Compound & Symmetry & Functional & Bulk modulus K [GPa] \\
\hline
Hf4GaPC2 & P-6m2 & HSE06 hybrid DFT & 166 \\
HfCuZn & Immm & PET-OMAD-S (machine-learned potential) & 117 \\
Ti$_{3}$Cu$_{2}$Zn & P4/mmm & DFT (PBEsol) & 137 \\
ordered NaSe$_{0.5}$S$_{0.5}$ & P6$_{3}$mc & DFT-LDA & 31 \\